Simulation summary

## SnCO3 (space group R3m)
r²SCAN results
net magnetic moment μ: 0.00 μB/atom